monoclinic Mg2BiO4 [C2/m]
functional: r2SCAN
density: 5.93 g/cm³
energy above competing phases: 135 meV/atom
cohesive energy: 4.48 eV/atom

cubic Nb2Ca2O7 [Fd-3m]
functional: r2SCAN
density: 4.42 g/cm³
energy above competing phases: 40 meV/atom
cohesive energy: 6.52 eV/atom
experiment: Nb2Ca2O7 (phase not stated): density 4.39 g/cm³

Ca2BeN2 [C2/m]
functional: r2SCAN
density: 2.69 g/cm³
energy above competing phases: 39 meV/atom
cohesive energy: 4.61 eV/atom

orthorhombic CaGe2O5 [Pbam]
functional: r2SCAN
density: 5.08 g/cm³
energy above competing phases: -12 meV/atom
cohesive energy: 5.29 eV/atom
experiment: CaGe2O5 (phase not stated): density 4.86 g/cm³

hexagonal V2TaC [P63/mmc]
functional: r2SCAN
density: 9.62 g/cm³
energy above competing phases: 174 meV/atom
cohesive energy: 6.55 eV/atom
states at Fermi level: 1.04 per eV per atom

rhombohedral Sn2Te3 [R-3m]
functional: r2SCAN
density: 6.28 g/cm³
energy above competing phases: 2 meV/atom
cohesive energy: 2.88 eV/atom
states at Fermi level: 0.53 per eV per atom

monoclinic Ti5Ni3Li4O16 [P21]
functional: r2SCAN+U
density: 4.04 g/cm³
energy above competing phases: 15 meV/atom

CrVO4-type GaPO4
functional: r2SCAN+U
density: 4.43 g/cm³
experiment: GaPO4 (P3121): density 3570 kg/m³

CsCl-type InTe
functional: r2SCAN+rVV10
density: 7.17 g/cm³
energy above competing phases: 322 meV/atom
cohesive energy: 2.69 eV/atom
states at Fermi level: 0.58 per eV per atom
experiment: InTe (I4/mcm): density 6.29 g/cm³ (298 K)

tetragonal PdLa2BaO5 [P4/mbm]
functional: r2SCAN+rVV10
density: 7.18 g/cm³
energy above competing phases: -35 meV/atom
cohesive energy: 6.22 eV/atom

orthorhombic MnZrSi [Pnma]
functional: r2SCAN
density: 5.94 g/cm³
energy above competing phases: -78 meV/atom
cohesive energy: 5.30 eV/atom
states at Fermi level: 0.24 per eV per atom

monoclinic AlRb6Sb3 [P21/m]
functional: r2SCAN
density: 3.67 g/cm³
energy above competing phases: -28 meV/atom
cohesive energy: 2.14 eV/atom

BeCdGe2As4 [I-4]
functional: r2SCAN
density: 5.24 g/cm³
energy above competing phases: 39 meV/atom
cohesive energy: 3.17 eV/atom

monoclinic Re2La3O10 [C2/m]
functional: r2SCAN
density: 7.88 g/cm³
energy above competing phases: -27 meV/atom
cohesive energy: 6.51 eV/atom

monoclinic VSbO5 [C2/c]
functional: r2SCAN+U
density: 4.16 g/cm³
energy above competing phases: -34 meV/atom

RuNbO4 [C2/m]
functional: r2SCAN
density: 6.40 g/cm³
cohesive energy: 6.04 eV/atom
states at Fermi level: 0.193 per eV per atom

orthorhombic CaScO4B [Pnma]
functional: r2SCAN
density: 3.29 g/cm³
energy above competing phases: -12 meV/atom
cohesive energy: 6.74 eV/atom

InAsO3 [R3m]
functional: r2SCAN
density: 5.07 g/cm³
energy above competing phases: 39 meV/atom
cohesive energy: 4.28 eV/atom

sulvanite NbCu3Te4 [P-43m]
functional: r2SCAN+rVV10
density: 6.40 g/cm³
energy above competing phases: -77 meV/atom
cohesive energy: 3.98 eV/atom

Cu2BeGeTe4 [I-4]
functional: r2SCAN+rVV10
density: 5.92 g/cm³
energy above competing phases: 10 meV/atom
cohesive energy: 3.47 eV/atom

hexagonal RhB [P63/mmc]
functional: r2SCAN
density: 9.34 g/cm³
energy above competing phases: -64 meV/atom
cohesive energy: 6.23 eV/atom
states at Fermi level: 0.13 per eV per atom

Ce4As3 [I-43d]
functional: r2SCAN
density: 6.89 g/cm³
energy above competing phases: 23 meV/atom
cohesive energy: 4.98 eV/atom
states at Fermi level: 0.43 per eV per atom
experiment: density 7.028 g/cm³ (anti-Th3P4 type, X-ray diffraction)

MoAl12 [Im-3]
functional: r2SCAN
density: 3.26 g/cm³
energy above competing phases: 15 meV/atom
cohesive energy: 3.86 eV/atom
states at Fermi level: 0.27 per eV per atom
experiment: density 3.28 g/cm³ (pycnometric)

cubic TaBaO3 [Pm-3m]
functional: r2SCAN
density: 8.88 g/cm³
energy above competing phases: 40 meV/atom
cohesive energy: 6.85 eV/atom
states at Fermi level: 0.23 per eV per atom

orthorhombic Sn2Pb2Nd5 [Cmce]
functional: r2SCAN
density: 7.94 g/cm³
energy above competing phases: -5 meV/atom
states at Fermi level: 0.51 per eV per atom

tetragonal Zn9Ir2Ca [I41/amd]
functional: r2SCAN
density: 8.91 g/cm³
energy above competing phases: 27 meV/atom
cohesive energy: 2.74 eV/atom
states at Fermi level: 0.36 per eV per atom

tetragonal SnPb2SrTe4 [P4/mmm]
functional: r2SCAN+rVV10
density: 6.81 g/cm³
energy above competing phases: 18 meV/atom
cohesive energy: 3.51 eV/atom

tetragonal Ni15Fe4Ti [P4/mmm]
functional: r2SCAN
density: 8.72 g/cm³
energy above competing phases: 14 meV/atom
cohesive energy: 4.84 eV/atom
states at Fermi level: 0.59 per eV per atom

tetragonal Fe2GdSi2 [I4/mmm]
functional: r2SCAN
density: 6.84 g/cm³
energy above competing phases: -49 meV/atom
cohesive energy: 5.08 eV/atom
states at Fermi level: 0.27 per eV per atom

La2MgGeO6 [R-3]
functional: r2SCAN+rVV10
density: 6.73 g/cm³
energy above competing phases: -49 meV/atom
cohesive energy: 6.34 eV/atom

zinc-blende CdTe [F-43m]
functional: r2SCAN
density: 5.64 g/cm³
energy above competing phases: -336 meV/atom
experiment: density 5.858 g/cm³ (ZnS type (cubic), powder, 301 K, X-ray diffraction)

tetragonal Zn7Ag6 [I4/mmm]
functional: PBEsol
density: 9.38 g/cm³
energy above competing phases: 10 meV/atom
states at Fermi level: 0.25 per eV per atom